crystal & system & theory & zero-point correction to the adsorption energy before reaction [eV] & zero-point correction to the reaction energy (from the separated reactants to the product) [eV] \\
\hline
clean Si(001) 2×1 & reaction Ga(CH3)3(g) → Ga(CH3)2* + CH3* (dissociative adsorption; the two halves go to the two atoms of one dimer) at whichever two nearby dimer atoms give the lowest path (bare Si and bare Si), 2.36 nm² supercell & r2SCAN+rVV10 & 0.02 & 0.07 \\